First-principles data

adsorbed Co(PF3)4 on Si-terminated CoSi2(111) / rev-vdW-DF2 (remark: the surface itself rearranges) / Bader net charge Q_ads -0.33 e / adsorption-induced work function change at a coverage of one adsorbate per 1.49 nm² 0.13 eV / highest-frequency harmonic mode of the adsorbate 869 cm⁻¹
SiMe3(NMe2) adsorbed on Si(100)-(2×1), with one NH2 and one H on each dimer, and every NH2 on the same side of the row, coverage 0.85 per nm², intact / r²SCAN+rVV10 / sum of the net atomic Bader charges over the adsorbate 0.00 e / adsorption-induced vacuum level shift -0.05 eV
atomic B adsorbed on Mo(110) precovered with 10.7 F per nm², 1.12 nm² cell / rev-vdW-DF2 (remark: the layer has a lower arrangement that the search missed) / Bader net charge Q_ads -0.83 e / adsorption-induced work function change 0.09 eV / highest-frequency harmonic mode of the adsorbate 832 cm⁻¹
CHNH/MoSi2(110) (tetragonal phase, Mo/Si-terminated) / rev-vdW-DF2 / Bader net charge Q_ads -1.48 e / adsorption-induced work function change at a coverage of one adsorbate per 1.25 nm² -0.36 eV / highest-frequency harmonic mode of the adsorbate 3371 cm⁻¹
adsorbed Br2 on the hydroxylated (-111) surface of monoclinic HfO2, with 2.3 terminal and 2.3 bridging OH groups per nm², molecular adsorption, coverage 0.76 nm⁻² / r²SCAN+rVV10 / sum of the net atomic Bader charges over the adsorbate -0.13 e / adsorption-induced vacuum level shift 0.26 eV
OH adsorbed on dried amorphous SiO2, with strained, exposed Si and 1.4 free OH per nm², coverage 0.69 per nm², intact / r²SCAN+rVV10 (remark: one small patch, and a learned potential made the glass; the surface is metastable, as it has a lower form) / sum of the net atomic Bader charges over the adsorbate -0.82 e / adsorption-induced vacuum level shift 0.10 eV / magnitude of the net Hirshfeld spin moment on the adsorbate 0.00 μB
Hf(NEtMe)4 adsorbed on 4H-SiC(0001), with one H on each top Si atom, molecular adsorption, coverage 0.64 nm⁻² / r²SCAN+rVV10 / sum of the net atomic Bader charges over the adsorbate -0.01 e / adsorption-induced vacuum level shift -0.10 eV
AlHMe2 adsorbed on hydroxylated α-Al2O3(0001), with 15.3 bridging OH per nm², coverage 0.73 per nm², intact / r²SCAN+rVV10 / sum of the net atomic Bader charges over the adsorbate 0.07 e / adsorption-induced vacuum level shift 0.72 eV
SiH2(NEt2)2 adsorbed on Ru(0001), with a full layer of H in fcc hollows, coverage 0.63 per nm², intact / r²SCAN+rVV10 (remark: at best metastable, as a reacted form is lower in r2SCAN+rVV10) / sum of the net atomic Bader charges over the adsorbate 0.31 e / work function change upon adsorption -1.01 eV
pyridine adsorbed on β-Si3N4(0001) with 6.0 OH and 6.0 NH per nm², molecular adsorption, coverage 0.67 nm⁻² / r²SCAN+rVV10 (remark: the surface is metastable, as it has a lower form) / sum of the net atomic Bader charges over the adsorbate 0.09 e / adsorption-induced vacuum level shift -0.88 eV
adsorbed O atom on F-precovered Ir(111), F precoverage 13.6 × 10¹⁴ cm⁻², surface cell area 1.03 nm² / rev-vdW-DF2 / Bader net charge Q_ads -0.58 e / adsorption-induced work function change 0.05 eV / highest-frequency harmonic mode of the adsorbate 585 cm⁻¹
Ti(OiPr)4 adsorbed on TiN(111), with a full layer of O in the places of the next N, and H on one O in three, molecular adsorption, coverage 0.62 nm⁻² / r²SCAN+rVV10 (remark: an idealized termination) / sum of the net atomic Bader charges over the adsorbate 0.09 e / work function change upon adsorption -0.52 eV
adsorbed N atom on Cl-precovered Rh(111), Cl precoverage 7.0 × 10¹⁴ cm⁻², surface cell area 1.01 nm² / rev-vdW-DF2 / Bader net charge Q_ads -0.62 e / adsorption-induced work function change 0.14 eV / highest-frequency harmonic mode of the adsorbate 550 cm⁻¹
CH3O* on γ-TiAl(110) with Al termination / rev-vdW-DF2 / Bader net charge Q_ads -0.97 e / adsorption-induced work function change at a coverage of one adsorbate per 1.37 nm² -0.35 eV / highest-frequency harmonic mode of the adsorbate 3016 cm⁻¹
SiH3(NMe2) adsorbed on fluorinated β-Ga2O3(010), with 2.9 terminal F and 8.7 bridging F per nm², molecular adsorption, coverage 0.73 nm⁻² / r²SCAN+rVV10 (remark: the surface is metastable, as it has a lower form) / sum of the net atomic Bader charges over the adsorbate 0.45 e / adsorption-induced vacuum level shift -0.81 eV
Co(CH2CHCH2)(CO) adsorbed on Al/Co-terminated CoAl(110) / rev-vdW-DF2 / Bader net charge Q_ads -1.71 e / adsorption-induced work function change at a coverage of one adsorbate per 0.91 nm² -0.35 eV / highest-frequency harmonic mode of the adsorbate 3058 cm⁻¹
Ni(cyclo[C(CHCH3)CHCHCHCH]) adsorbed on Ni-terminated δ-Ni2Si(100) (axes b < a < c) / rev-vdW-DF2 / Bader net charge Q_ads -0.30 e / adsorption-induced work function change at a coverage of one adsorbate per 1.05 nm² -0.77 eV / highest-frequency harmonic mode of the adsorbate 3106 cm⁻¹
SiCl2I adsorbate on the Si termination of HfSi(210) (axis convention b < c < a) / rev-vdW-DF2 / Bader net charge Q_ads -0.79 e / adsorption-induced work function change at a coverage of one adsorbate per 1.07 nm² 0.48 eV / highest-frequency harmonic mode of the adsorbate 483 cm⁻¹
CH3N(C)CH on W(110) / rev-vdW-DF2 / Bader net charge Q_ads -1.37 e / adsorption-induced work function change at a coverage of one adsorbate per 1.14 nm² -0.62 eV / highest-frequency harmonic mode of the adsorbate 3053 cm⁻¹
adsorption system of B2H6 on hydroxylated Y2O3(111) (bixbyite), 3.1 bridging OH nm^-2, molecular adsorption, coverage 0.52 nm⁻² / r²SCAN+rVV10 (remark: at best metastable, as a reacted form is lower in r2SCAN+rVV10) / sum of the net atomic Bader charges over the adsorbate -0.08 e / adsorption-induced vacuum level shift 0.10 eV
SiF2/C54-TiSi2(001), clean surface, molecular adsorption, coverage 0.64 nm⁻² / r²SCAN+rVV10 (remark: the thin slab distorts; the surface is metastable, as it has a lower form; a bond of the surface opens) / sum of the net atomic Bader charges over the adsorbate -0.86 e / work function change upon adsorption 0.34 eV
atomic N adsorbed on hydroxylated bixbyite In2O3(111), with 3.4 bridging OH per nm², coverage 0.56 per nm² / r²SCAN+rVV10 (remark: the gap nearly closes, so it's sensitive to the cell and method; a bond of the surface opens) / sum of the net atomic Bader charges over the adsorbate -0.46 e / adsorption-induced vacuum level shift 0.09 eV / magnitude of the net Hirshfeld spin moment on the adsorbate 0.60 μB
octafluorocyclobutane adsorbed on a free monolayer of WSe2, molecular adsorption, coverage 0.66 nm⁻² / r²SCAN+rVV10 / sum of the net atomic Bader charges over the adsorbate -0.05 e / adsorption-induced vacuum level shift -0.04 eV
atomic Al adsorbed on Al-terminated θ-CuAl2(001) precovered with 10.9 Al per nm², surface cell area 1.46 nm² / rev-vdW-DF2 (remark: an adsorbed state may be short-lived) / Bader net charge Q_ads 0.18 e / adsorption-induced work function change 0.04 eV / highest-frequency harmonic mode of the adsorbate 195 cm⁻¹
SiH4 on a fluorinated rutile SnO2(110) slab with 4.7 terminal and 4.7 bridging F per square nanometre, molecular adsorption, coverage 0.78 nm⁻² / r²SCAN+rVV10 (remark: at best metastable, as a reacted form is lower in r2SCAN+rVV10) / sum of the net atomic Bader charges over the adsorbate 0.04 e / adsorption-induced vacuum level shift -0.09 eV
MoF6 on an initially clean (100) surface of Si0.5Ge0.5 with tilted (buckled) dimers in a p(2×2) arrangement, molecular adsorption, coverage 0.82 nm⁻² / r²SCAN+rVV10 (remark: partly dissociated, with a bond stretched by over 18%; the gap nearly closes, so it's sensitive to the cell and method; one random arrangement of the alloy) / sum of the net atomic Bader charges over the adsorbate -1.55 e / adsorption-induced vacuum level shift 0.95 eV / magnitude of the net Hirshfeld spin moment on the adsorbate 1.77 μB
CH3C(CH2)NC(CH2)N adsorbed on Ni/Si-terminated NiSi(111) / rev-vdW-DF2 / Bader net charge Q_ads -3.18 e / adsorption-induced work function change at a coverage of one adsorbate per 1.16 nm² -0.61 eV / highest-frequency harmonic mode of the adsorbate 3116 cm⁻¹
adsorbed BO on Si-terminated NiSi2(111) / rev-vdW-DF2 / Bader net charge Q_ads -1.03 e / adsorption-induced work function change at a coverage of one adsorbate per 1.15 nm² 0.25 eV / highest-frequency harmonic mode of the adsorbate 1057 cm⁻¹
adsorbed SiF2I on Si-terminated NbSi2(10-12) / rev-vdW-DF2 (remark: some starts fell apart, so it may be short-lived) / Bader net charge Q_ads -0.44 e / adsorption-induced work function change at a coverage of one adsorbate per 1.53 nm² 0.23 eV / highest-frequency harmonic mode of the adsorbate 820 cm⁻¹
CH2C(O)CHCC adsorbed on Sc/Si-terminated ScSi(010) (axes c < a < b) / rev-vdW-DF2 / Bader net charge Q_ads -2.99 e / adsorption-induced work function change at a coverage of one adsorbate per 1.16 nm² 0.68 eV / highest-frequency harmonic mode of the adsorbate 3056 cm⁻¹
CNC on Co(0001) / rev-vdW-DF2 / Bader net charge Q_ads -1.04 e / adsorption-induced work function change at a coverage of one adsorbate per 0.85 nm² 0.21 eV / highest-frequency harmonic mode of the adsorbate 1101 cm⁻¹